Calculated properties

When an O atom (bonded to 1 In, 1 Ga and 1 Zn; to 2 In and 1 Ga without the defect; 2.46 Å from the defect) at an O vacancy holding one H (charge -1; as H on metal; the missing O was bonded to 2 In, 1 Ga and 1 Zn; nearest metals Ga at 1.8 Å, Zn at 1.9 Å, In at 2.3 Å, In at 3.5 Å and In at 3.6 Å) in a-InGaZnO₄ (cooling rate 270 K/ps) is calculated with r²SCAN (remark: not checked against measurements; a learned potential made the glass; metals trap two of the electrons, and in HSE06 such forms are almost never as stable as charge +1; includes a lasting rearrangement of the glass; without the cell's charged background, about 0.2 eV higher per unit of positive charge; with the core hole its sign may differ), the initial-state oxygen 1s core-electron binding energy minus its mean value in the film without defects is -0.62 eV and the initial-state O 1s core-level shift (CLS) from the same atom's binding energy in the pristine structure is -0.35 eV.

We ran r2SCAN+rVV10//rev-vdW-DF2 on the reaction Ru(dmbd)* → Ru(CH3C(CH2)C(CH2)CH2)* + H* on Al-terminated RuAl(100) (dmbd: 2,3-dimethylbutadiene) (remark: this method puts whole depositions too far uphill) and found that its ΔE_rxn (species adsorbed separately) is 0.75 eV.

When gaseous ZrCl3(OEt) (name: trichloro(ethoxo)zirconium) is calculated with binary-encounter-Bethe (BEB) theory on Hartree-Fock orbitals with an ωB97M-V threshold (remark: not checked against measurements; Hartree-Fock's electronic state may differ from DFT's), the ionization rate constant Kiz for Maxwellian electrons at Te = 2 eV is 2.8e-16 m³/s, the ionization rate constant Kiz for Maxwellian electrons at Te = 3 eV is 2.9e-15 m³/s, the ionization rate constant Kiz for Maxwellian electrons at Te = 5 eV is 2.2e-14 m³/s and the ionization rate constant Kiz for Maxwellian electrons at Te = 10 eV is 1.3e-13 m³/s.

When HCl-mediated Si–Ge bond scission in the SiGe model cluster Si(GeH₃)(OH)₂-GeH₃ in water (3 additional explicit water molecules, 1 M preassociated etchant, direct pathway without adduct formation) is calculated with B3LYP-D4/C-PCM (remark: this method missed its lab check; ωB97M-V's barriers for Ge and SiGe are far above those from measured etch rates), the rise in G at 25 °C evaluated between the same two points as the ωB97M-V barrier is 106.5 kJ mol⁻¹.

We ran r2SCAN+rVV10 on wurtzite Al₀.₆₇Sc₀.₃₃N with 8.33% Zn and 8.33% Ti on the cation sublattice (zero stress, one Al₂₄Sc₁₆Ti₄Zn₄N₄₈ special quasirandom structure (SQS)) and found that its effective coordination number (ECN) of Zn is 3.9, its average length of bonds to Zn is 2.051 Å, its effective coordination number (ECN) of N is 3.7 and its average length of bonds to N is 1.958 Å.

When t-phase Hf₀.₅Zr₀.₅O₂ (P42/nmc) with 6.25% Y (cation-site basis) and 1.56% compensating O vacancies (O-site basis) (in-plane lattice fixed to the polar phase's (111) plane at -3% biaxial strain, most stable orientation of this phase, one Hf₁₅Zr₁₅Y₂O₆₃ special quasirandom structure) is calculated with r2SCAN+rVV10 (remark: not checked against measurements; the tetragonal cell is distorted, and is tetragonal only on average), the mean optical dielectric constant is 4.68.

When the reaction 1/2 [Ta(CH3O)5]2(g) + 14 AlH(CH3)2(g) → Al3Ta(s) + 5 Al(CH3O)(CH3)2(g) + 6 Al(CH3)3(g) + 7 H2(g) is calculated with rev-vdW-DF2 (remark: this method missed its lab check, putting depositions too far uphill), the reaction energy without zero-point or thermal corrections is -7.30 eV, the reaction free energy at 200 °C with each gas at 1 bar is -8.22 eV, the reaction free energy at 300 °C with each gas at 1 bar is -8.48 eV and the reaction free energy at 400 °C with each gas at 1 bar is -8.72 eV.

When wurtzite Al₀.₈₃Sc₀.₁₇N doped with 4.17% La on the cation sites (zero stress, one Al₃₈Sc₈La₂N₄₈ special quasirandom structure (SQS)) is calculated with HSE06 on r2SCAN+rVV10 geometries (remark: this method missed its lab check), the calculated bandgap energy (counting any defect levels) is 4.4 eV.

We ran RPBE//rev-vdW-DF2 on BH/Rh(211) (in-plane cell area 1.07 nm²) and found that its mean reaction energy per adsorbate for forming the adlayer from BH₃(g) and H₂(g), at 20.6 nm⁻² is -1.30 eV and its mean reaction energy per adsorbate for forming the adlayer from BH₃(g) and H₂(g), at 22.5 nm⁻² is -1.22 eV.

When an O atom (in C4H10O3P; bonded to H and P) of reacted BuPO3H2 (split into C4H10O3P (on Si) and H (on O)) on dehydrated amorphous SiO₂ with strained, exposed Si sites and 1.4 free OH/nm² (adsorbed at an areal density of 0.69/nm²) is calculated with r2SCAN ΔSCF on r2SCAN+rVV10 geometries (remark: not checked against measurements; one small patch, and a learned potential made the glass; the surface is metastable, as it has a lower form; other products may be lower), the core-level O 1s binding-energy shift (relative to O bonded to H and P in gaseous BuPO3H2) is 0.32 eV, the initial-state part of the O 1s shift (relative to O bonded to H and P in gaseous BuPO3H2) is 0.96 eV and the final-state (screening) part of the O 1s shift (relative to O bonded to H and P in gaseous BuPO3H2) is -0.64 eV.

When the gas-phase reaction Ir(EtCp)(CO)2 → Ir(EtCp)(CO) + CO is calculated with a collision-limit estimate on ωB97M-V//PBE0-D3(BJ) (remark: not checked against measurements; a ground state's spin is unsure), the log10(k∞,max/s⁻¹) at 200 °C is -11.1, the log10(k∞,max/s⁻¹) at 300 °C is -5.9 and the log10(k∞,max/s⁻¹) at 400 °C is -2.3.

When a single copper adatom on Mo(110) whose surface layer is a quarter Pt is calculated with r2SCAN+rVV10 (remark: not checked against measurements; the added element's arrangement is assumed), the ΔE_hop, easy direction is 0.419 eV and the surface exchange barrier is 0.863 eV.

We ran optB88-vdW//rev-vdW-DF2 on the reaction Co(NO)* → Co* + NO* on Co(0001) (remark: the same calculation in rev-vdW-DF2 missed its lab check; a ligand is bound by another atom than usual) and found that its ETS − EIS, with the adsorbed reactant as initial state is 0.21 eV.

When the point defect W_As in arsenic selenide (C2/m, #12) (4i site, CN = 6 (Se), mean d = 2.68 Å) is calculated with r2SCAN+rVV10 with HSE06 band edges (remark: this method missed its lab check on levels), the zero-phonon energy for electron capture at a centre of charge +3 is 0.67 eV.

When ion-pair production in the gas phase (e + GaH(PH₃) → Ga(PH₃)⁺ + H⁻ + e) is calculated with r2SCAN-D4//ωB97X-D3(BJ) (remark: not checked against measurements), the 0 K thermochemical threshold energy is 7.58 eV.

When the reaction O-H* + Ru(EtCp)2 → O-Ru(EtCp)* + EtCpH (Ru(EtCp)2 = bis(ethylcyclopentadienyl)ruthenium) at a full inhibitor layer of ethanol (bound by EtOH + OH* → C2H5O* + H2O; 5.4 per nm²) on OH-terminated amorphous Al₂O₃ (7.2 OH nm⁻²) (A = 1.11 nm² per cell) is calculated with r2SCAN+rVV10 (remark: not checked against measurements; one patch of a glass that a learned potential made; the slab has a lower form), the reaction energy from the separated reactants to the separated products is 2.75 eV.

When V_O near the a-HfO₂/a-InGaZnO₄ interface (2.0 Å into the amorphous InGaZnO4 from interface 2, total charge 0, reaction: the O vacancy + H2 → 2 H on its cations) is calculated with RPBE + transition-state theory with a kT/h prefactor (remark: one path at one site in one model; not checked against measurements), the log10 of the ZPE-corrected forward rate constant in s⁻¹ at 125 °C is 2.9, the log10 of the ZPE-corrected forward rate constant in s⁻¹ at 400 °C is 7.2, the base-10 logarithm of the reverse rate constant (s⁻¹) including zero-point energy at 125 °C is 1.5 and the base-10 logarithm of the reverse rate constant (s⁻¹) including zero-point energy at 400 °C is 6.4.

We ran HSE06 ΔSCF on r2SCAN+rVV10 geometries on a Ga atom (bonded to 3 C, and to O of the surface) of intact adsorbed GaMe3 on Si(100)-(2×1), with one OH and one H on each dimer, and every OH on the same side of the row (coverage 0.85 per nm²) (remark: not checked against measurements) and found that its Ga 2p3/2 core-level shift (CLS) from gallium coordinated to 3 C in an isolated GaMe3 molecule is -2.27 eV.

We ran PBEsol (partly with r2SCAN force constants) + T-matrix and Boltzmann transport on the point defect Au_In in zinc-blende indium(III) phosphide (F-43m, #216) (charge q = 0, 2S = 2, n_def = 1×10²⁰ cm⁻³) (remark: the same calculation in r2SCAN missed its lab check; leaves out scattering by the defect's spin or reorientation; from a small supercell, whose images affect the defect strongly; sensitive to a small gap between the defect's levels) and found that its kL (T = 300 K, boundary scattering length 20 nm) is 3.04 W m-1 K-1, its kL (T = 300 K, boundary scattering length 100 nm) is 5.52 W m-1 K-1 and its kL (T = 300 K, boundary scattering length 1000 nm) is 8.51 W m-1 K-1.

When the 180° DW on (10-10) in wurtzite-type AlN (IDB* (zigzag) inversion domain wall, biaxial strain -1% normal to the polar axis) is calculated with r2SCAN+rVV10 (remark: this method missed its lab check), the expansion perpendicular to the domain wall is 3 pm.

We ran DD-r2SCAN on the Li_Ga-Li_Ga associate in beta-gallium(III) oxide (ground-state configuration in each charge state) (remark: not checked against measurements) and found that its relaxation volume in charge state 0 is 7.1 Å3, its slope of the defect formation energy versus biaxial strain in the (001) plane (tensile positive) for charge state 0 is -289 meV/% and its ∂E_form/∂ε for [100] uniaxial loading with free lateral relaxation, tensile strain positive, charge 0 is -212 meV/%.

We ran RPBE-D3//r2SCAN+rVV10 on octafluorocyclobutane adsorbed on hydroxylated anatase TiO2(001), with 4.7 terminal OH per nm² (intact molecule, surface coverage 0.78 nm^-2) (remark: not checked against measurements; the real surface's reconstruction is left out) and found that its adsorption energy (negative if bound) is -0.28 eV.

When the reaction SiCl2(g) → SiCl2* (addition to dangling bonds; one Si atom bonds to the bare site) at a bare C atom at a step's edge on stepped 4H-SiC(0001) surface with bilayer steps, H-terminated except at the reaction site (H adsorbed on a neighbouring C atom, 2.62 nm² slab cell) is calculated with rev-vdW-DF2//r2SCAN+rVV10 (remark: not checked against measurements), the binding energy before reaction (negative if bound) is -0.36 eV and the reaction energy relative to the separated reactants is -1.53 eV.

We ran r2SCAN on HSE06 geometries on the Hᵢ-Hᵢ associate in HZO (Pc, #7) (polar orthorhombic phase, Hf and Zr in alternate (001) planes, charge -1, spin 1/2, about C1 symmetry, nucleus: Zr with 1 H at 2.10 Å and 7 O at 2.10 to 2.37 Å, with the most spin) (remark: not checked against measurements; this charge is never the stable one) and found that its CQ(⁹¹Zr) is 29.5 MHz.